DFT results

Compound  Case  Functional  Remark  Result
Mg at the Σ9 (221)[1-10] symmetric tilt grain boundary in fcc Rh  1.15 solute atoms per nm²  r²SCAN  this method missed its lab check  lowest segregation energy E_seg,min with respect to the most stable solute site in bulk Rh (negative if bound) -0.18 eV
β-Si3N4(0001) surface terminated with 6.0 F and 6.0 NH per nm²  ligand transfer F* + Hhfac → hfac* + HF, which hands hfac to a top Si atom (originally bonded to 3 N and 1 F), 1.50 nm² surface cell  HSE06-D3(BJ)//r2SCAN+rVV10  not checked against measurements  energy of adsorption before the reaction step (negative if bound) -0.51 eV; reaction energy before product desorption, relative to the separated reactants 0.45 eV; energy change of reaction at infinite separation of reactants and products, using the lowest-energy form of the surface found 0.63 eV